First-principles data

rev-vdW-DF2 run on CH3O on Rh(211), 1.07 nm² cell (remark: the surface itself rearranges; at best metastable in rev-vdW-DF2) finished: Φ at 13.1 adsorbates per nm² = 4.11 eV, mean Bader partial charge summed over each adsorbate, at 13.1 adsorbates per square nanometer = -0.42 e
r²SCAN run on Al2Cu (#140), suspended (110)-oriented film, 1.84 nm in thickness,, 17 atomic layers, both faces Al-terminated and cut 1.35 Å above the next Al layer (remark: this method missed its lab check on elements' work functions) finished: work function = 4.50 eV
RPBE on rescaled r2SCAN geometries run on Ru (#194), isolated [0001] nanowire with a diameter of 0.64 nm, made, 10 atoms per repeat (remark: this method missed its lab check on elements' work functions) finished: work function = 4.24 eV
r2SCAN+rVV10 run on copper (110) surface, bare before adsorption, with 5.6 × 10¹⁴ S atoms/cm² adsorbed, 0.72 nm² cell (remark: this method missed its lab check on level shifts) finished: work function Φ = 5.21 eV, work function change relative to the unmodified surface = 0.66 eV
rev-vdW-DF2 run on (CH3)3CN on Mo(321), 1.67 nm² cell (remark: a forced packing, past saturation) finished: Φ at 4.8 adsorbates per nm² = 3.22 eV, mean Bader partial charge summed over each adsorbate, at 4.8 adsorbates per square nanometer = -0.90 e, Φ at 5.4 adsorbates per nm² = 3.23 eV, mean Bader partial charge summed over each adsorbate, at 5.4 adsorbates per square nanometer = -0.88 e
rev-vdW-DF2 run on adlayer of CoCp on Al/Co-terminated CoAl(110), 0.91 nm² cell finished: Φ at 1.1 adsorbates per nm² = 4.41 eV, mean Bader partial charge summed over each adsorbate, at 1.1 adsorbates per square nanometer = -0.41 e, Φ at 3.3 adsorbates per nm² = 4.24 eV, mean Bader partial charge summed over each adsorbate, at 3.3 adsorbates per square nanometer = -0.47 e, Φ at 4.4 adsorbates per nm² = 4.11 eV, mean Bader partial charge summed over each adsorbate, at 4.4 adsorbates per square nanometer = -0.43 e
rev-vdW-DF2 run on isolated Pd atom on a suspended pristine 1H-TaS2 monolayer, where it lands, in a periodic sheet of 48 atoms finished: E_vac − EF on the atom's side = 5.70 eV
rev-vdW-DF2 run on Cl/Ir(111) adlayer system with atomic Cl, 1.03 nm² cell finished: Φ at 4.8 adsorbates per nm² = 5.27 eV, mean Bader partial charge summed over each adsorbate, at 4.8 adsorbates per square nanometer = -0.34 e, Φ at 6.8 adsorbates per nm² = 5.58 eV, mean Bader partial charge summed over each adsorbate, at 6.8 adsorbates per square nanometer = -0.33 e, Φ at 7.8 adsorbates per nm² = 6.01 eV, mean Bader partial charge summed over each adsorbate, at 7.8 adsorbates per square nanometer = -0.32 e
r²SCAN run on CoSi2 (#225), suspended (111)-oriented film, 1.23 nm in thickness,, 12 atomic layers, both faces Si-terminated and cut 0.77 Å above the next Co layer, with 8.2 Cl atoms/nm² adsorbed in an ordered layer on the top face (remark: this method missed its lab check on elements' work functions) finished: mean work function φ (upper and lower surfaces) = 5.46 eV
rev-vdW-DF2 run on CHC-covered Si-terminated NiSi2(111), 1.15 nm² cell finished: Φ at 0.9 adsorbates per nm² = 4.66 eV, mean Bader partial charge summed over each adsorbate, at 0.9 adsorbates per square nanometer = -1.50 e
RPBE on rescaled r2SCAN geometries run on AlRh (#221), suspended (110)-oriented film, 2.95 nm in thickness,, 14 atomic layers (remark: this method missed its lab check on elements' work functions) finished: work function = 4.75 eV
PBEsol on rescaled r2SCAN geometries run on Nb (#229), suspended (100)-oriented film, 0.66 nm in thickness,, 4 atomic layers (remark: this method missed its lab check on elements' work functions) finished: work function = 3.71 eV
rev-vdW-DF2 run on NH3-covered Al-terminated RuAl(100), 1.07 nm² cell (remark: the program warned about an electronic state) finished: Φ at 5.6 adsorbates per nm² = 2.49 eV, mean Bader partial charge summed over each adsorbate, at 5.6 adsorbates per square nanometer = -0.25 e, Φ at 7.4 adsorbates per nm² = 2.54 eV, mean Bader partial charge summed over each adsorbate, at 7.4 adsorbates per square nanometer = -0.27 e
PBEsol on rescaled r2SCAN geometries run on NTi (#225), isolated [111] nanowire with a diameter of 0.79 nm, made, 38 atoms per repeat, as Ti19N19 (remark: this method missed its lab check on elements' work functions) finished: work function = 3.23 eV
rev-vdW-DF2 run on Si-terminated ZrSi2(021) surface with an adsorbed N(CH3)2 layer (lattice constants c < a < b), 0.92 nm² cell (remark: the surface itself rearranges; a forced packing, past saturation; may be far too high, as forms that rebuild the surface were set aside) finished: Φ at 7.6 adsorbates per nm² = 2.96 eV, mean Bader partial charge summed over each adsorbate, at 7.6 adsorbates per square nanometer = -0.80 e
rev-vdW-DF2 run on (110) facet of IrAl, Al/Ir-terminated, with adsorbed Al(CH3), 1.02 nm² cell (remark: the surface itself rearranges; a forced packing, past saturation) finished: Φ at 10.8 adsorbates per nm² = 3.51 eV
r2SCAN+rVV10 run on free-standing graphene with a six-atom hole (one ring) whose 6 rim atoms each carry one F, in a periodic sheet of 72 atoms finished: work function = 4.32 eV
rev-vdW-DF2 run on N/RhSi(011) with Si termination (MnP-type, b < a < c setting), 1.58 nm² cell finished: Φ at 0.6 adsorbates per nm² = 4.88 eV, mean Bader partial charge summed over each adsorbate, at 0.6 adsorbates per square nanometer = -1.63 e
r2SCAN+rVV10 run on platinum (111) surface, bare before adsorption, with 7.5 × 10¹⁴ I atoms/cm² adsorbed, 0.80 nm² cell (remark: a rebuilt layer, which a real surface needn't reach; r2SCAN+rVV10's magnetism here may be an artefact; this method missed its lab check on level shifts) finished: work function Φ = 5.10 eV, work function change relative to the unmodified surface = -0.70 eV
rev-vdW-DF2 run on an adlayer of Cp on Al/Ni-terminated NiAl(110), 1.64 nm² cell finished: Φ at 5.5 adsorbates per nm² = 4.34 eV, mean Bader partial charge summed over each adsorbate, at 5.5 adsorbates per square nanometer = -0.63 e
rev-vdW-DF2 run on an adlayer of atomic C on Si-terminated TiSi(210) (axes b < c < a), 0.97 nm² cell (remark: the surface itself rearranges) finished: Φ at 4.1 adsorbates per nm² = 4.55 eV, mean Bader partial charge summed over each adsorbate, at 4.1 adsorbates per square nanometer = -2.14 e, Φ at 6.2 adsorbates per nm² = 4.77 eV, mean Bader partial charge summed over each adsorbate, at 6.2 adsorbates per square nanometer = -2.19 e, Φ at 8.2 adsorbates per nm² = 4.82 eV, mean Bader partial charge summed over each adsorbate, at 8.2 adsorbates per square nanometer = -2.07 e
rev-vdW-DF2 run on SiF-covered Ni-terminated δ-Ni2Si(100), indexed with b < a < c, 1.05 nm² cell (remark: the surface itself rearranges) finished: Φ at 12.4 adsorbates per nm² = 6.78 eV, mean Bader partial charge summed over each adsorbate, at 12.4 adsorbates per square nanometer = 0.26 e, Φ at 13.4 adsorbates per nm² = 6.70 eV, mean Bader partial charge summed over each adsorbate, at 13.4 adsorbates per square nanometer = 0.27 e
r²SCAN run on PTa (#109), suspended (001)-oriented film, 1.14 nm in thickness,, 8 atomic layers, unlike faces with the top one Ta-terminated (remark: this method missed its lab check on elements' work functions; magnetic here, unlike the bulk, perhaps spuriously) finished: mean work function φ (upper and lower surfaces) = 4.73 eV
r2SCAN+rVV10 run on pseudomorphic Pd on Cu(111), 3 monolayers finished: work function Φ = 5.45 eV, minimum first-layer–substrate Cu distance = 2.64 Å, Bader partial charge per atom in the first layer = -0.10 e, magnitude of the topmost atomic layer's Hirshfeld magnetic moment per atom (spin only) = 0.00 Bohr magnetons, surface d-band center vs. EF, top layer = -2.39 eV
RPBE on rescaled r2SCAN geometries run on Si2W (#139), suspended (110)-oriented film, 0.68 nm in thickness,, 3 atomic layers, with 5.6 O atoms/nm² adsorbed in an ordered layer on the top face (remark: this method missed its lab check on elements' work functions) finished: mean work function φ (upper and lower surfaces) = 4.50 eV
rev-vdW-DF2//r2SCAN+rVV10 run on (100) face of cubic TaN carrying 2.6 adsorbed chlorine atoms per nm², with no adsorbates beforehand, 0.77 nm² cell (remark: the starting surface has a lower form) finished: work function Φ = 5.17 eV, work function change relative to the unmodified surface = 1.65 eV
r2SCAN+rVV10 run on single K adatom on suspended graphene with a six-atom vacancy formed by removing one hexagonal ring, where it lands, in a periodic sheet of 66 atoms finished: E_vac − EF on the atom's side = 3.90 eV
PBEsol on rescaled r2SCAN geometries run on Si2Ti (#63), suspended (010)-oriented film, 0.9 nm in thickness,, 6 atomic layers, both faces Si-terminated and cut 1.99 Å above the next Ti layer (remark: this method missed its lab check on elements' work functions) finished: work function = 5.18 eV
r2SCAN+rVV10 run on one ruthenium atom on a free-standing graphene sheet with a four-atom vacancy (a carbon atom and its three bonded neighbours removed), where it lands, in a periodic sheet of 68 atoms finished: E_vac − EF on the atom's side = 4.65 eV
rev-vdW-DF2 run on NH on Ni(111), 0.85 nm² cell (remark: a forced packing, past saturation) finished: Φ at 16.5 adsorbates per nm² = 2.09 eV, mean Bader partial charge summed over each adsorbate, at 16.5 adsorbates per square nanometer = -0.55 e
RPBE on rescaled r2SCAN geometries run on MoSi2 (#139), suspended (101)-oriented film, 2.96 nm in thickness,, 30 atomic layers, both faces Si-terminated and cut 0.99 Å above the next Mo layer (remark: this method missed its lab check on elements' work functions) finished: work function = 4.90 eV
r²SCAN run on AsTa (#109), isolated [100] nanowire with a diameter of 1.24 nm, made, 24 atoms per repeat, as Ta12As12 (remark: this method missed its lab check on elements' work functions; partly reconstructed from the ideal cut; magnetic here, unlike the bulk, perhaps spuriously) finished: work function = 4.31 eV